Simulation summary

Sc3Al (P63/mmc)
functional: r2SCAN
heat of formation: -0.29 eV atom⁻¹

Li6Dy4S9 (P3m1, no. 156)
functional: r2SCAN
heat of formation: -2.00 eV atom⁻¹

ditantalum nitride (P-3m1, no. 164)
functional: r2SCAN
heat of formation: -0.91 eV atom⁻¹
experiment: Ta2N (phase not stated): formation enthalpy -65 kcal/mol (298 K)

CsMnCl2F (R3m, no. 160)
functional: r2SCAN+rVV10
heat of formation: -2.32 eV atom⁻¹

LiB2O2N (Cc)
functional: r2SCAN
heat of formation: -2.01 eV atom⁻¹

CeIBr2 (Cmcm, no. 63)
functional: r2SCAN+U
heat of formation: -2.06 eV atom⁻¹

FeV2Se4 (Cm, no. 8)
functional: r2SCAN
heat of formation: -0.82 eV atom⁻¹

HfIrGe (F-43m, no. 216)
functional: PBE
heat of formation: -0.69 eV atom⁻¹